DFT results

Calculations on the Si-N pair (Si on Cu's site and interstitial N) in Cu (Fm-3m) (108-site supercell) with r2SCAN (remark: not checked against measurements) yield a binding energy (most stable structure identified, positive for attraction and negative for repulsion) of 0.421 eV.